{"formula": "CuNiScMg", "sg": "F-43m", "case": "substitutional Zr on the Sc site, 1 out of 8", "xc": "r2SCAN", "substitution energy [eV]": 0.1}
{"formula": "cubic Sc2O3", "sg": "Ia-3", "case": "H substituting for O, 1 in 24", "xc": "r²SCAN+D3(BJ)-ATM", "substitution energy [eV]": 6.3}
{"formula": "AlRu4Ti3", "sg": "Pmmm", "case": "substitutional Fe on the Ru site (next to 4 Al and 4 Ti), 1 out of 16", "xc": "HSE06", "substitution energy [eV]": 2.2}
{"formula": "PtLaAs", "sg": "P6_3/mmc", "case": "substitutional Al on the As site, 1 out of 12", "xc": "r²SCAN+SOC", "remark": "doubtful: it includes the strain energy of another functional's geometry", "substitution energy [eV]": 1.3}
{"formula": "BiAu3Ca2", "sg": "P6/mmm", "case": "substitutional Sr on the Ca site (next to 12 Au and 2 Ca), 1 out of 12", "xc": "PET-OMat-S (machine-learned potential)", "substitution energy [eV]": -0.2}
{"formula": "rock-salt HfC", "sg": "Fm-3m", "case": "Li substituting for Hf, 1 in 16", "xc": "r2SCAN", "substitution energy [eV]": 6.2}
{"formula": "Sn2Zn3Pt2", "sg": "P6_3/mmc", "case": "substitutional As on the Sn site, 1 out of 12", "xc": "r2SCAN", "substitution energy [eV]": 0.5}
{"formula": "InZnPt2Sr", "sg": "I-4m2", "case": "substitutional Cu on the Zn site, 1 out of 5", "xc": "MACE-MPA-0 (machine-learned potential)", "substitution energy [eV]": 0.6}
{"formula": "Al3CuY3", "sg": "P-1", "case": "substitutional Si on the Al site (next to 2 Al), 1 out of 12", "xc": "N12", "substitution energy [eV]": -1.3}
{"formula": "Zn3AuSr2", "sg": "Fmmm", "case": "substitutional Ga on the Zn site (site 2 of 2), 1 out of 18", "xc": "HSE06", "substitution energy [eV]": -0.5}
{"formula": "SnZn2Se4", "sg": "I-42m", "case": "substitutional In on the Sn site, 1 out of 5", "xc": "r2SCAN", "substitution energy [eV]": 0.3}
{"formula": "Cd3S2Te", "sg": "Fdd2", "case": "I substituting for S (site 3 of 3), 1 in 8", "xc": "PET-MAD-S 1.6 (machine-learned potential)", "substitution energy [eV]": 0.8}
{"formula": "ZnMg4Sr5", "sg": "P4/mmm", "case": "substitutional Ga on the Zn site, 1 out of 4", "xc": "HSE06", "remark": "doubtful: it includes the strain energy of another functional's geometry", "substitution energy [eV]": -0.5}
{"formula": "cubic perovskite BaMoO3", "sg": "Pm-3m", "case": "La substituting for Ba, 1 in 8", "xc": "r²SCAN-L", "remark": "doubtful: it includes the strain energy of another functional's geometry", "substitution energy [eV]": -0.1}
{"formula": "ZrFeZn4", "sg": "F-43m", "case": "Ni substituting for Fe, 1 in 4", "xc": "PBEsol", "substitution energy [eV]": 0.4}
{"formula": "Ta3B4", "sg": "Immm", "case": "substitutional Ru on the Ta site (7-fold site), 1 out of 15", "xc": "vdW-DF-cx", "remark": "doubtful: it includes the strain energy of another functional's geometry", "substitution energy [eV]": 1.7}
{"formula": "SrRu2SiP", "sg": "I4mm", "case": "Cu substituting for Ru, 1 in 10", "xc": "PBEsol", "substitution energy [eV]": 1.1}
{"formula": "Zr6Bi2As", "sg": "P31m", "case": "Y substituting for Zr (11-fold site), 1 in 18", "xc": "MACE-MPA-0 (machine-learned potential)", "substitution energy [eV]": -0.3}
{"formula": "Mo8Ta3", "sg": "C2/m", "case": "substitutional Nb on the Ta site (site 2 of 2), 1 out of 9", "xc": "PET-OMAD-S (machine-learned potential)", "substitution energy [eV]": 0.2}
{"formula": "SnTi4C2Se", "sg": "P-6m2", "case": "substitutional Mo on the Ti site (site 1 of 2), 1 out of 16", "xc": "HSE06", "remark": "doubtful: it includes the strain energy of another functional's geometry", "substitution energy [eV]": 2.0}
{"formula": "ZnLaSi", "sg": "P-6m2", "case": "substitutional Au on the Zn site, 1 out of 8", "xc": "OFR2", "remark": "doubtful: it includes the strain energy of another functional's geometry", "substitution energy [eV]": -0.5}
{"formula": "Ni3In", "sg": "P63/mmc", "case": "V substituting for Ni, 1 in 18", "xc": "r2SCAN", "remark": "doubtful: it includes the strain energy of another functional's geometry", "substitution energy [eV]": 0.0}
{"formula": "SnZn2Ru4Ge", "sg": "P4/mmm", "case": "substitutional Pb on the Sn site, 1 out of 4", "xc": "r²SCAN+rVV10+SOC", "remark": "doubtful: it includes the strain energy of another functional's geometry", "substitution energy [eV]": 1.6}
{"formula": "Ga4As3Bi", "sg": "C2", "case": "substitutional Te on the As site (site 1 of 2), 1 out of 18", "xc": "PET-OMAD-S+D3(BJ) (machine-learned potential)", "substitution energy [eV]": 0.2}